Calculated properties

Compound  Space group  Method  Result  measured
BaTiP2  C2/c, #15  r2SCAN  ρ_calc 3.68 g/cm3; formation energy with respect to competing phases 178 meV/atom; E_coh 4.48 eV per atom  -
BiVO4  P4/nbm, #125  r2SCAN  ρ_calc 7.11 g/cm3; E_coh 5.11 eV per atom  BiVO4 (pucherite, Pbcn): density 6.63 g/cm³ (calculated from unit cell, X-ray)
Cu2Se3  Pnma, #62  r²SCAN+rVV10  ρ_calc 6.12 g/cm3; formation energy with respect to competing phases 97 meV/atom; E_coh 3.34 eV per atom; N(E_F) 0.65 per eV per atom  -
BaSiBi  P1  r2SCAN  ρ_calc 5.68 g/cm3; formation energy with respect to competing phases 155 meV/atom; E_coh 3.57 eV per atom; N(E_F) 0.10 per eV per atom  -
PtGeO3  R-3, #148  r2SCAN  ρ_calc 5.73 g/cm3; formation energy with respect to competing phases 190 meV/atom; E_coh 4.72 eV per atom  -
Pd2As  Cmc2_1, #36  r²SCAN+rVV10  ρ_calc 10.36 g/cm3; E_coh 4.37 eV per atom; N(E_F) 0.259 per eV per atom  Pd2As (palladoarsenide, P2/m): density 10.4 g/cm³
SnMoSe5  P1  r²SCAN+rVV10  ρ_calc 5.48 g/cm3; formation energy with respect to competing phases 64 meV/atom  -
NiAl3O5  Pmmm, #47  r²SCAN+U  ρ_calc 3.71 g/cm3; formation energy with respect to competing phases 240 meV/atom  -
ZrVTe4  Pnma, #62  r²SCAN+rVV10  ρ_calc 6.43 g/cm3; formation energy with respect to competing phases 117 meV/atom; E_coh 4.17 eV per atom; N(E_F) 0.52 per eV per atom  -
Sr3NiO4  Pmmm  r²SCAN+U  ρ_calc 5.38 g/cm3; formation energy with respect to competing phases 36 meV/atom  -
Na3CrF4  Pm-3m  r²SCAN+U  ρ_calc 3.20 g/cm3; formation energy with respect to competing phases 282 meV/atom; N(E_F) 0.16 per eV per atom  -
Re2RuZn2P3  P21/m  r²SCAN+rVV10  ρ_calc 9.83 g/cm3; formation energy with respect to competing phases 394 meV/atom; E_coh 4.59 eV per atom; N(E_F) 0.40 per eV per atom  -